Simulation summary

Q: What does r²SCAN give for Sr3SSe2 in P-3m1 (+1% uniaxial strain along [1-100])?
A: The lowest optical phonon at the zone centre (negative if imaginary) is 78.56 cm⁻¹.

Task: estimate the PBEsol+DMFT result for NbAuAl in P6₃/mmc.
Answer: largest lasting moment of a d shell in the paramagnet 0.239 μB, largest instantaneous moment of a d shell 1.794 μB and mass enhancement of the quasiparticles 1.189